Simulation summary

## VWRh6 (P4/mmm)
r2SCAN results
Im ε_inter at ħω = 3 eV: 26
Im ε_inter at ħω = 5 eV: 6.4

## Y2ZnSe (Cmcm)
r2SCAN results
Im ε_inter at ħω = 0.5 eV: 41
Im ε_inter at ħω = 0.75 eV: 43
Im ε_inter at ħω = 1 eV: 30
Im ε_inter at ħω = 1.25 eV: 23
Im ε_inter at ħω = 1.5 eV: 15
Im ε_inter at ħω = 2 eV: 7.4

## lutetium polonide (Fm-3m)
r²SCAN+rVV10 results
Im ε_inter at ħω = 3 eV: 4.4
Im ε_inter at ħω = 5 eV: 11

## PtHg (P4/mmm)
r2SCAN results
Im ε_inter at ħω = 0.5 eV: 14
Im ε_inter at ħω = 0.75 eV: 9.8
Im ε_inter at ħω = 1 eV: 8.9
Im ε_inter at ħω = 1.25 eV: 13
Im ε_inter at ħω = 1.5 eV: 15
Im ε_inter at ħω = 2 eV: 14